the reaction RhH(CO)2* + H* → Rh(CO)2* + H2* on Al/Rh-terminated RhAl(110); harmonic transition-state theory on RPBE//rev-vdW-DF2; log10 k_fwd (s⁻¹ per site, unit coverages) at 200 °C: -5.0; log10 k_fwd (s⁻¹ per site, unit coverages) at 300 °C: -1.4; log10 k_fwd (s⁻¹ per site, unit coverages) at 400 °C: 1.0; log10 of the backward rate constant in site⁻¹ s⁻¹ at 300 °C and unit coverages: 0.0
chlorine incorporated substitutionally at one site in the highest atomic plane of the stepped rhodium (211) surface, Cl relaxes off the site; rev-vdW-DF2 (remark: this method missed its lab check on pure metals); E_f(Cl_Rh) vs. HCl(g) − 0.5 H2(g) and solid Rh: -1.18 eV; segregation energy E_seg with respect to the same type of site at a depth of 4.5 Å (negative if this site is favoured): -4.62 eV
splitting of a free BH2(OH2) molecule into neutral BH(OH2) and H fragments; B2GP-PLYP-D3(BJ)//ωB97X-D3(BJ) (remark: not checked against measurements; a structure keeps a stray imaginary mode; the neutral has a lower form); D_0: 3.80 eV
cleavage of oxygen from surface-bound MoOI, with MoI and O both staying adsorbed, on Mo3Si(110) terminated by silicon; r2SCAN+rVV10//rev-vdW-DF2 (remark: the same calculation in rev-vdW-DF2 missed its lab check); intrinsic activation energy of the surface step, from the adsorbed reactant: 1.09 eV
(101)-oriented α-cristobalite SiO2 with a single-silanol surface concentration of 4.9 × 10¹⁴ cm⁻², Hf atom (in Cl2Hf; bonded to 2 Cl, and to 2 O of the surface) of the adsorbed product of the step O-H* + O-HfCl3* → (O)2HfCl2* + HCl (earlier: HfCl4 binds at O-H and loses Cl as HCl), coverage 0.61 per nm²; HSE06 ΔSCF on r2SCAN+rVV10 geometries (remark: not checked against measurements; the product may have lower forms; less sure for a transition metal in a compound); shift in Hf 4f7/2 core ionisation energy relative to hafnium attached to 4 Cl in HfCl4 gas: -0.95 eV
single In adatom supported on a MoS2 monolayer sheet; DFT-PBEsol (remark: the same calculation in r2SCAN+rVV10 missed its lab check on metal adatoms); adatom adsorption energy E_ads (gas-phase atom as zero, negative if bound): -1.298 eV
BaGe3 [P63/mmc, No. 194], r2SCAN structure; HSE06 + Boltzmann transport with a constant mean free path (remark: not checked against measurements); Δρ_⊥/ρ_0 (orbital, averaged over three axes, Bλ = 100 T·nm): 1.1 %; Δρ_⊥/ρ_0 (orbital, averaged over three axes, Bλ = 1000 T·nm): 27 %; orbital Δρ/ρ (B ∥ I, three-axis average, Bℓ = 100 T nm): 0.54 %; orbital Δρ/ρ (B ∥ I, three-axis average, Bℓ = 1000 T nm): 11 %
HfCl4 adsorbed on hydroxylated wurtzite ZnO(0001) with 5.6 bridging OH per nm², coverage 0.92 per nm², intact; RPA+rSE@PBEsol//r2SCAN+rVV10 (remark: not checked against measurements; the slab has an unscreened polarization field; a bond of the surface opens); adsorption energy, negative when adsorption is favourable: -3.61 eV
gas-phase reaction Ga(tBu)3 + HF → Ga(tBu)2F + isobutane; PBE0-D3(BJ) (remark: not checked against measurements; the barrier from the reactants' complex may be much higher); ΔH‡ (298 K), one step, relative to separated reactants: 4.5 kJ/mol; ΔS^‡ of the elementary step at 298 K and 1 bar, vs. separated reactants: -143 J/(mol K)
bare Cu(111) slab, reaction RuO4 → RuO3* + O* at a full inhibitor layer of HCOOH (bound by HCOOH → CHO2* + ½ H2; 6.7 per nm²), 1.48 nm² cell; rev-vdW-DF2//r2SCAN+rVV10 (remark: not checked against measurements; a surface atom is drawn up, over an unknown barrier; an unconfirmed saddle; the inhibitors move aside, over an unknown barrier); transition-state energy referenced to the reactants at infinite separation: 0.27 eV; activation barrier from the adsorbed state: 1.18 eV; transition-state energy difference between the inhibited and uninhibited surfaces (inhibited − uninhibited, each at its best site): 2.07 eV
Ga–O bond cleavage in GaF2(H2O)-OGa(OH)2(H2O) (a cluster model of Ga2O3) by H3PO4 in aqueous solution, 3 further explicit waters, etchant at 1 mol/L, a path on which the metal first binds the new group; ωB97M-V/C-PCM//B3LYP-D4 (remark: this method missed its lab check; the metal has fewer neighbors than in many solids, so may react far more easily than its film; the metal may hold too few waters; ωB97M-V's barriers on metals are below measured ones; forms with a further bridge, which can be much lower, were left out); maximum Gibbs energy rise from the reactants or any minimum to a later transition state at 25 °C: 53.7 kJ/mol; log10 of the per-bond transition state theory rate in s⁻¹ at 25 °C in 1 M etchant: 3.4
GaInO4Zn [P2/m, No. 10], antisite Zn on the Ga sublattice next to antisite Zn on the Ga sublattice, Ga and Zn ordered in rows, charge -1, spin 1/2, about Cs symmetry, nucleus: Ga with 5 O at 1.88 to 2.03 Å, 4.0 Å from the atom with the most spin, mean of 2 alike; PBEsol on HSE06 geometries (remark: the isotropic part lacks core polarization); ⁶⁹Ga isotropic hyperfine coupling: -6.79 MHz; axial hyperfine coupling constant b of ⁶⁹Ga (with A∥ = a + 2b): 0.49 MHz